At the GGA-PBEsol level, WMo3Ru4 (P-6m2) shows a compression modulus of 309 GPa.
At the r2SCAN-L level, Sc₄TiO₈ (#12) (+1.5% biaxial strain in the (010) plane) shows a mean atomic volume of 12.5 A^3/atom.